Calculated properties

tetragonal LiAg4Zn4 (#139) by HSE06 => density of states within about 0.4 eV of the Fermi energy 0.232 states/eV per atom
Sb2SSeTe, ultrathin sheet by LDA (remark: doubtful) => E_vac − E_CBM 5.0 eV
tetragonal Pt8Ge (#139), (100) slab, 16.5 Å thin film by r2SCAN+SOC (remark: doubtful: it includes the strain energy of another functional's geometry) => γ_surf 1.5 J/m^2
tetragonal La2IrRhP2O2 (#115) by LDA => density of states within about 0.4 eV of the Fermi energy 0.458 states/eV per atom